DFT results

With r²SCAN+rVV10, we obtain for HfO₂:Ca (Pca2₁, 6.25% cation-site substitution, 3.12% of O sites vacant for charge balance) ((001) film at +2% biaxial strain, one quasi-random Hf30Ca2O62 cell, single domain, axis 1 the long one and 3 along the polarization as counted from fluorite) (remark: not checked against measurements) a C11 of 259 GPa, a C22 of 351 GPa, a C33 of 348 GPa, a C23 of 106 GPa, a C13 of 76 GPa and a C12 of 79 GPa. With r2SCAN meta-GGA, we obtain for a freestanding 3.01 nm (111) film of RuAl in Pm3̄m (35 atomic layers, both faces Al-terminated) (remark: not checked against measurements) an E − E_bulk per atom (0 K, μ of excess atoms set to that of metallic Al) of 0.110 eV atom⁻¹ and an excess energy per unit nominal surface area at 0 K with metallic aluminum as the reference for surplus atoms of 2.00 J m-2. With r2SCAN meta-GGA, we obtain for an oxygen vacancy defect in InGaZnO₄ in P2/m (Ga and Zn ordered in rows, charge +2, on the O site with 1 Ga at 1.94 Å and 3 In at 2.21 to 2.23 Å) (remark: such values missed their lab check) an initial-state O 1s core-level binding energy shift relative to the pristine crystal, averaged over 2 atoms at 3.3 Å from the defect center (higher value of 2 inequivalent site types at that distance) of 0.64 eV, an O 1s binding energy shift relative to defect-free bulk in the initial-state approximation (single atom 3.4 Å from the defect centre) of 0.44 eV, an O 1s binding energy shift relative to defect-free bulk in the initial-state approximation (single atom 3.5 Å from the defect centre) of 0.44 eV, an O 1s binding energy shift relative to defect-free bulk in the initial-state approximation (single atom 4.1 Å from the defect centre) of 1.47 eV and an initial-state O 1s core-level shift (CLS) in binding energy vs. pristine bulk, mean over 2 atoms 5.2 Å from the defect centre of 0.91 eV. Calculations on an ordered alloy formed by replacing 1 out of every 8 Ga atoms with Cd in GaN in P6₃mc (wurtzite structure, neutral Ga7CdN8 cell of symmetry P3m1) with r2SCAN meta-GGA yield an average lattice parameter a referred to the host unit cell of 3.224 Å, an average lattice constant ⟨c⟩ in terms of the host cell of 5.299 Å and a (V_alloy − V_host) per Cd atom of 8.1 Å^3. Calculations on single Rh atom on freestanding 1H-MoS₂ monolayer with one S vacancy in the top S layer with HSE06+rVV10 on r²SCAN+rVV10 geometries (remark: not checked against measurements) yield an Ea for penetration of the sheet from above, from the landing site of 5.01 eV and a penetration barrier from below, relative to the landing site of 3.18 eV. Calculations on the gas-phase dissociative ionization e⁻ + CMe4 → CH2tBu⁺ (rearranged) + H + 2 e⁻ (parent molecule: neopentane) with PBE0-D3(BJ)//ωB97X-D3(BJ) yield an Eth (thermochemical, 0 K) of 10.61 eV. With r²SCAN + T-matrix and Boltzmann transport, we obtain for a sodium-for-indium substitution in InP (charge -2, no free-carrier scattering) (remark: this method missed its lab check on dopants that give free carriers; the defect's scattering is probably a little low) a lattice thermal conductivity κL (300 K, 1e17 defects/cm³) of 63.6 W/mK, a lattice thermal conductivity at room temperature for a defect concentration of 1 × 10¹⁸ cm⁻³ of 59.0 W/mK, a κL at room temperature with 1 × 10¹⁹ defects/cm³ of 40.4 W/mK, a lattice contribution to the thermal conductivity at room temperature with 1 × 10²⁰ defects per cm³ of 19.3 W/mK and a κL at room temperature with 1 × 10²¹ defects/cm³ of 7.37 W/mK. With transition-state theory on rev-vdW-DF2//r²SCAN+rVV10, we obtain for MoCl5 adsorbed on a full inhibitor layer of bis(dimethylamino)dimethylsilane (bound by SiMe2(NMe2)2 + H* → SiC4H12N* + C2H7N; 2.1 per nm²) on a-SiO₂ with a surface OH coverage of 4.1 per nm² (1.45 nm² cell) (remark: not checked against measurements; one patch of a glass that a learned potential made; the slab has a lower form; with estimated vibrations) an Arrhenius activation energy for molecular desorption (400 °C) of 0.83 eV, a log10 of the first-order rate constant for molecular desorption in s⁻¹ at 250 °C of 10.3, a log10 of the first-order rate constant for molecular desorption in s⁻¹ at 400 °C of 12.1 and a log10 of the first-order rate constant for molecular desorption in s⁻¹ at 550 °C of 13.2.